Computed values

Calculations on splitting of chemisorbed C<sub>2</sub>H<sub>2</sub> into adsorbed CHC and a hydrogen adatom on Al-terminated NiAl(100) with rev-vdW-DF2 (remark: this method missed its lab check) yield an activation energy from the adsorbed reactant of 1.39 eV and a transition-state energy relative to the gas-phase reactant of -1.72 eV. With RPBE//rev-vdW-DF2, we obtain for the reaction Ru(Me-amd)(CO)* → Ru(CO)* + Me-amd* on Al/Ru-terminated RuAl(110) (Me-amd: N,N'-dimethylacetamidinate) an activation energy from the adsorbed reactant of 0.62 eV. Calculations on Ni–Cl bond scission of NiCl* to Ni* + Cl* over the Al termination of Ni<sub>2</sub>Al<sub>3</sub>(10-11) with optB88-vdW//rev-vdW-DF2 (remark: the same calculation in rev-vdW-DF2 missed its lab check) yield an activation energy from the adsorbed reactant of 0.31 eV. Calculations on CHCHCCHC* → CHCHCCH* + C* over the Mo/Si-terminated tetragonal MoSi<sub>2</sub>(110) surface with r²SCAN+rVV10//rev-vdW-DF2 (remark: the same calculation in rev-vdW-DF2 missed its lab check) yield an activation energy from the adsorbed reactant of 1.40 eV. Calculations on the reaction cyclo[CH(SiCl3)CHCHCHCH]* → cyclo[CH(SiCl2)CHCHCHCH]* + Cl* on Si/Ti-terminated C54-TiSi2(131) (axes a < b < c) with RPBE//rev-vdW-DF2 yield an activation energy from the adsorbed reactant of 0.67 eV and a transition-state energy relative to the gas-phase reactant of 0.48 eV. With optB88-vdW//rev-vdW-DF2, we obtain for the surface reaction SiI_ads → I_ads + Si_ads on the mixed Co–Si termination of CoSi<sub>2</sub>(110) (remark: the same calculation in rev-vdW-DF2 missed its lab check) an activation energy from the adsorbed reactant of 0.35 eV. With rev-vdW-DF2, we obtain for splitting of chemisorbed SiHI<sub>2</sub> into adsorbed SiHI and an iodine adatom on Si-terminated Mo<sub>5</sub>Si<sub>3</sub>(110) (remark: this method missed its lab check) an activation energy from the adsorbed reactant of 0.44 eV. Calculations on the reaction Zr(MeCp)2* → Zr(cyclo[C(CH2)CHCHCHCH])(MeCp)* + H* on Al-terminated D023-ZrAl3(110) with rev-vdW-DF2 (remark: this method missed its lab check) yield an activation energy from the adsorbed reactant of 1.27 eV. Calculations on the elementary step Ta(CH<sub>3</sub>O)(NH<sub>2</sub>)* → Ta(CH<sub>3</sub>O)(NH)* + H* on the N-terminated (10-11) surface of ε-phase TaN with RPBE//rev-vdW-DF2 (remark: the barrier may be too low, as DFT didn't follow the whole path) yield an activation energy from the adsorbed reactant of 1.05 eV. Calculations on the reaction Al(Me-amd)(CH3)2* → Al(Me-amd)(CH3)* + CH3* on Al/Cu-terminated θ-CuAl2(101) (Me-amd: N,N'-dimethylacetamidinate) with optB88-vdW//rev-vdW-DF2 (remark: the same calculation in rev-vdW-DF2 missed its lab check) yield an activation energy from the adsorbed reactant of 0.30 eV and a transition-state energy relative to the gas-phase reactant of -1.17 eV. With optB88-vdW//rev-vdW-DF2, we obtain for the reaction AlH3(N(CH3)3)* → AlH3* + N(CH3)3* on Al/Co-terminated CoAl(110) precovered with 14.3 Al per nm² (surface cell area 0.91 nm²) (remark: the same calculation in rev-vdW-DF2 missed its lab check on clean surfaces' barriers) an activation energy from the adsorbed reactant of 0.69 eV and a transition-state energy relative to the gas-phase reactant of -1.04 eV. With RPBE//rev-vdW-DF2, we obtain for Co–CH<sub>3</sub>CH(CH<sub>3</sub>)NC(CH<sub>3</sub>)NC(CH<sub>3</sub>)CH<sub>3</sub> bond cleavage, Co(CH<sub>3</sub>CH(CH<sub>3</sub>)NC(CH<sub>3</sub>)NC(CH<sub>3</sub>)CH<sub>3</sub>)* → Co* + CH<sub>3</sub>CH(CH<sub>3</sub>)NC(CH<sub>3</sub>)NC(CH<sub>3</sub>)CH<sub>3</sub>*, on Co/Si-terminated CoSi (100) (remark: the path may rise further; only an estimate, as no saddle converged) an activation energy from the adsorbed reactant of 1.01 eV.